First-principles data

tetragonal intermetallic Fe3Co2 [I4/mmm] by DFT-r2SCAN => theoretical density 8.24 g/cm^3, energy above the lowest-energy combination of other phases 3 meV per atom, cohesion energy 4.88 eV atom⁻¹, total density of states (TDOS) at E_F 0.34 per eV per atom
triclinic TlSeS2 [P1] by r2SCAN+rVV10 => theoretical density 5.14 g/cm^3, energy above the lowest-energy combination of other phases 71 meV per atom, cohesion energy 2.92 eV atom⁻¹
orthorhombic NaInTe2 (sodium indium telluride) [Ibam] by DFT-r2SCAN => theoretical density 5.07 g/cm^3, cohesion energy 2.75 eV atom⁻¹
CaLa2Sb2 [P4/mbm] by r2SCAN+rVV10 => theoretical density 5.79 g/cm^3, energy above the lowest-energy combination of other phases -9 meV per atom, cohesion energy 4.51 eV atom⁻¹, total density of states (TDOS) at E_F 0.29 per eV per atom
Ruddlesden-Popper Sr2TiO4 [I4/mmm] by DFT-r2SCAN => theoretical density 5.00 g/cm^3, energy above the lowest-energy combination of other phases -11 meV per atom; vs measured: density 4.7 g/cm³
tetragonal intermetallic CaSc5Pd6 [P4/mmm] by DFT-r2SCAN => theoretical density 6.76 g/cm^3, energy above the lowest-energy combination of other phases 0 meV per atom, cohesion energy 4.78 eV atom⁻¹, total density of states (TDOS) at E_F 0.55 per eV per atom
cubic intermetallic Pt7Al [Fm-3m] by DFT-r2SCAN => theoretical density 19.20 g/cm^3, energy above the lowest-energy combination of other phases 27 meV per atom, cohesion energy 5.77 eV atom⁻¹, total density of states (TDOS) at E_F 1.16 per eV per atom
monoclinic HgHfS2 (mercury hafnium sulfide) [P2/m] by vdW-DF3-opt2 => theoretical density 7.40 g/cm^3, energy above the lowest-energy combination of other phases 28 meV per atom, total density of states (TDOS) at E_F 0.22 per eV per atom
monoclinic PrAgAsP [P21/m] by r2SCAN+rVV10 => theoretical density 6.87 g/cm^3, energy above the lowest-energy combination of other phases 16 meV per atom, total density of states (TDOS) at E_F 0.09 per eV per atom
triclinic Lu8NiGe3O20 [P1] by DFT-r2SCAN => theoretical density 7.79 g/cm^3, energy above the lowest-energy combination of other phases 74 meV per atom, cohesion energy 6.35 eV atom⁻¹
KIn5Se8 [C2/m] by r2SCAN+rVV10 => theoretical density 5.46 g/cm^3, energy above the lowest-energy combination of other phases -7 meV per atom, cohesion energy 3.36 eV atom⁻¹
orthorhombic intermetallic Ca5Rh [Pnma] by r2SCAN+rVV10 => theoretical density 2.48 g/cm^3, energy above the lowest-energy combination of other phases -10 meV per atom, cohesion energy 3.02 eV atom⁻¹, total density of states (TDOS) at E_F 0.64 per eV per atom
triclinic Y7ZrSi8O28 [P1] by DFT-r2SCAN => theoretical density 4.09 g/cm^3, energy above the lowest-energy combination of other phases 36 meV per atom, cohesion energy 6.89 eV atom⁻¹
MgZr15Si16 [Cm] by DFT-r2SCAN => theoretical density 5.41 g/cm^3, energy above the lowest-energy combination of other phases 27 meV per atom, cohesion energy 5.96 eV atom⁻¹, total density of states (TDOS) at E_F 0.31 per eV per atom
cubic MgPd3P16F48 [F-43m] by r2SCAN+rVV10 => theoretical density 2.67 g/cm^3, energy above the lowest-energy combination of other phases 146 meV per atom, cohesion energy 4.07 eV atom⁻¹, total density of states (TDOS) at E_F 0.22 per eV per atom
monoclinic ZnC4H2O4·2H2O [P21/c] by r2SCAN+rVV10 => theoretical density 2.42 g/cm^3, energy above the lowest-energy combination of other phases 121 meV per atom, cohesion energy 4.66 eV atom⁻¹